crystal & symmetry & system & method & result & measured \\
\hline
Ta3Nb5N8 & #156 & - & PET-OMat-S (machine-learned potential) & elastic stiffness constant C44 194.2 GPa; Poisson's ratio (Hill) 0.230; aggregate compressional wave velocity V_P 7.643 km s⁻¹; shear sound speed (polycrystalline) 4.525 km s⁻¹; Θ_D (elastic) 670.0 K & - \\
LaB6 & Pm-3m & - & PET-OMat-S (machine-learned potential) & E_form -0.55 eV per atom & formation enthalpy = -400.4 kJ/mol (298 K, solution calorimetry in Pt) \\
MoReTe4 & - & freestanding sheet, +1.6% uniaxial strain along a shortest lattice vector & PET-OMAD-S (machine-learned potential) & strain-induced change in total energy 1.820 meV per atom; in-plane uniaxial stress (+ tensile, − compressive) 1.112 N/m & - \\
CoCu & #166 & -0.75% uniaxial strain along [11-20] & PBE & computed VBM–CBM gap 0.00 eV & - \\